DFT results

Hf2PtS3Se3 (space group Cm), sheet, 1 layer
functional: HISS
theoretical minimum direct band gap: 1.985 eV
harmonic average of the effective mass of holes over crystal directions: 0.351 m_e

AgAuBr4Cl2Cs2 (space group I4/mmm, No. 139), (1 0 0) surface, 15.1 Å thick film
functional: HSEsol
theoretical minimum direct band gap: 1.896 eV